Calculated properties

rhombohedral Ru3NiSi4 (R3), on the lattice of Fe3NiSi4 | rMS-RPBEl | density of states within about 0.2 eV of the Fermi level: 0.568 states/eV per atom
tetragonal TiIr4In3 (I4/mmm) | LAK | density of states within about 0.2 eV of the Fermi level: 0.312 states/eV per atom
trigonal Li3ScAs2 (P-3m1) | WC | density of states within about 0.2 eV of the Fermi level: 0.060 states/eV per atom
monoclinic Fe3Ag5CoNi (Pm) | TM | density of states within about 0.2 eV of the Fermi level: 0.735 states/eV per atom | spin polarisation near the Fermi level: -64.85 % | largest spin moment on one atom: 2.898 μB
rhombohedral Ta2Ag2C (R-3m) | BEEF-vdW | density of states within about 0.2 eV of the Fermi level: 0.554 states/eV per atom
rhombohedral Mo2V2C3 (R3m), at 8 GPa | DFT-r2SCAN | density of states within about 0.2 eV of the Fermi level: 0.559 states/eV per atom
rhombohedral CoNi4 (R-3m), +1.2% uniaxial strain along [0001] | DFT-PBEsol | density of states within about 0.2 eV of the Fermi level: 1.347 states/eV per atom | spin polarisation near the Fermi level: -75.34 % | largest spin moment on one atom: 1.670 μB | energy relative to the unstrained cell: 1.676 meV/atom | uniaxial stress, positive in tension: 4.500 GPa
cubic CaNbS3 (Pm-3m) | rMS-RPBEl | density of states within about 0.2 eV of the Fermi level: 0.280 states/eV per atom